DFT results

[SevenNet-l3i5+D3(BJ) (machine-learned potential)] CuAu-ordered CuInS2, -1.5% biaxial strain in the (110) plane: total energy per atom referenced to zero strain = 1.716 meV/atom, half-trace of the in-plane stress tensor (compression negative) = -0.895 GPa
[MS1] ScAl5N6 (P-4m2), +0.8% biaxial strain in the (110) plane: total energy per atom referenced to zero strain = 0.957 meV/atom, half-trace of the in-plane stress tensor (compression negative) = 1.942 GPa
[SCAN+rVV10] InAlWO6 (P-31c), +3% biaxial strain in the (0001) plane: total energy per atom referenced to zero strain = 22.15 meV/atom, half-trace of the in-plane stress tensor (compression negative) = 11.02 GPa
[DFT-r2SCAN] BeCN2 (I-4m2, tetragonal), +2% uniaxial strain along [001], other dimensions held: total energy per atom referenced to zero strain = 5.193 meV/atom, longitudinal stress in uniaxial tension (+) or compression (−) = 9.216 GPa
[DFT-r2SCAN] WO3 (tungsten oxide) (P4/nmm, tetragonal), +3% shear strain between [001] and [110]: total energy per atom referenced to zero strain = 2.378 meV/atom, shear stress τ = 1.823 GPa
[DFT-r2SCAN] ordered Mg0.5Zn0.5S (I-42d, tetragonal), +2% uniaxial strain along [110]: total energy per atom referenced to zero strain = 1.810 meV/atom, longitudinal stress in uniaxial tension (+) or compression (−) = 1.367 GPa
[HISS+SOC] In4As2NP (Cm, monoclinic), +3% uniaxial strain along [001], other dimensions held: total energy per atom referenced to zero strain = 8.296 meV/atom, longitudinal stress in uniaxial tension (+) or compression (−) = 3.658 GPa
[MS0] Cu2SiS3 (Imm2, orthorhombic), -2.25% biaxial strain in the (010) plane: total energy per atom referenced to zero strain = 10.81 meV/atom, half-trace of the in-plane stress tensor (compression negative) = -4.005 GPa